compound, space group, theory, magnetic anisotropy constant [MJ/m³], magnetic anisotropy energy [meV per magnetic atom], magnetic anisotropy field [T], magnetic hardness parameter
orthorhombic VNi14Rh, "Amm2, #38", r²SCAN with spin–orbit coupling, 0.15, 0.011, 0.65, 0.75